crystal & space group & case & theory & result \\
\hline
h-boron nitride & P6₃/mmc & biaxially strained by +1.5% in the (0001) plane & rev-vdW-DF2 & total energy per atom referenced to zero strain 12.88 meV atom⁻¹; average in-plane stress (σ_xx + σ_yy)/2 (tensile > 0) 14.90 GPa \\
ScTaB₂ & Pmn2₁ & -0.75% strain applied along the [010] axis & PET-MAD-S 1.6 (machine-learned potential) & total energy per atom referenced to zero strain 0.699 meV atom⁻¹; applied uniaxial stress (σ > 0 for tension) -2.530 GPa \\
cubic perovskite barium metatitanate & - & biaxially strained by -1.2% in the (001) plane & PET-OMat-S (machine-learned potential) & total energy per atom referenced to zero strain 3.712 meV atom⁻¹; average in-plane stress (σ_xx + σ_yy)/2 (tensile > 0) -3.869 GPa \\
lithium metagermanate (Li₂GeO₃) & Cmc2₁ & biaxially strained by -0.8% in the (001) plane & PET-MAD-S 1.6 (machine-learned potential) & total energy per atom referenced to zero strain 0.640 meV atom⁻¹; average in-plane stress (σ_xx + σ_yy)/2 (tensile > 0) -1.248 GPa \\
zirconium triselenide (ZrSe₃) & - & 2D sheet, isotropic in-plane strain of -0.8% & GGA-PBEsol & total energy per atom referenced to zero strain 1.354 meV atom⁻¹; mean in-plane 2D stress (positive = tensile) -0.967 N/m \\
α-copper indium selenide & - & biaxially strained by +1% in the (001) plane & GGA-PBEsol & total energy per atom referenced to zero strain 0.836 meV atom⁻¹; average in-plane stress (σ_xx + σ_yy)/2 (tensile > 0) 0.597 GPa \\
beta-cristobalite silicon(IV) oxide & Fd-3m & +2.4% strain applied along the [001] axis & PET-OMat-S (machine-learned potential) & total energy per atom referenced to zero strain 2.683 meV atom⁻¹; applied uniaxial stress (σ > 0 for tension) 2.113 GPa \\
colquiriite lithium calcium aluminium fluoride & - & biaxially strained by +1.5% in the (0001) plane & PET-OMat-S (machine-learned potential) & total energy per atom referenced to zero strain 1.717 meV atom⁻¹; average in-plane stress (σ_xx + σ_yy)/2 (tensile > 0) 1.498 GPa \\
cubic CsPbBr3 & Pm-3m & +1.2% uniaxial strain along [110] & CHGNet 0.3.0 (machine-learned potential) & total energy per atom referenced to zero strain 0.111 meV atom⁻¹; applied uniaxial stress (σ > 0 for tension) 0.064 GPa \\
Hf3Ta3BC5 & Cm & +1.6% biaxial strain in the (001) plane, other dimensions held & PET-OMat-S (machine-learned potential) & total energy per atom referenced to zero strain 11.78 meV atom⁻¹; average in-plane stress (σ_xx + σ_yy)/2 (tensile > 0) 9.549 GPa \\
ordered Ba₀.₅Sr₀.₅HfO₃ & P4/mmm & +3% shear, axes [110] and [001] & SevenNet-l3i5 (machine-learned potential) & total energy per atom referenced to zero strain 3.358 meV atom⁻¹; shear component of the stress tensor 2.473 GPa \\
SnGe5N8 & Pm & -1.2% biaxial strain in the (001) plane & GGA-PBEsol & total energy per atom referenced to zero strain 3.330 meV atom⁻¹; average in-plane stress (σ_xx + σ_yy)/2 (tensile > 0) -3.280 GPa \\
cubic Ba₂BiTaO₆ & - & biaxially strained by +1.6% in the (001) plane & PET-OMAD-S (machine-learned potential) & total energy per atom referenced to zero strain 7.094 meV atom⁻¹; average in-plane stress (σ_xx + σ_yy)/2 (tensile > 0) 4.336 GPa \\
NbP & I41md & +0.8% uniaxial strain along [110] & r²SCAN & total energy per atom referenced to zero strain 1.166 meV atom⁻¹; applied uniaxial stress (σ > 0 for tension) 3.056 GPa \\
zinc telluride (ZnTe) & F-43m & biaxially strained by +1% in the (001) plane & r²SCAN & total energy per atom referenced to zero strain 1.209 meV atom⁻¹; average in-plane stress (σ_xx + σ_yy)/2 (tensile > 0) 0.637 GPa \\
ordered Ga₀.₅Al₀.₅Bi & P-4m2 & -1% strain applied along the [001] axis & GGA-PBE & total energy per atom referenced to zero strain 0.389 meV atom⁻¹; applied uniaxial stress (σ > 0 for tension) -0.365 GPa \\